baddeleyite-type HfO2, O vacancy defect next to substitutional Nb on the Hf site (Vac(O)–Nb(Hf)), O site with Hf coordination number 4 and average bond distance 2.20 Å, supercell moment 0 μB for charge +1, 1 μB for charge 0
functional: HSE06
remark: such barriers missed their lab check, and real ones can be far lower
classical e⁻ capture barrier (CCD curve crossing, q_initial = +1): 0.33 eV
activation barrier for capture of an electron at charge +1, Marcus model: 0.30 eV

beta-Si3N4, Si interstitial (Si(i)), total magnetization (μB): 1 for q = -3, 0 for q = -4, metastable minimum for q = -3
functional: r2SCAN
remark: an unsure charge correction; such barriers missed their lab check, and real ones can be far lower
classical e⁻ capture barrier (CCD curve crossing, q_initial = -3): 0.03 eV
activation barrier for capture of an electron at charge -3, Marcus model: 0.03 eV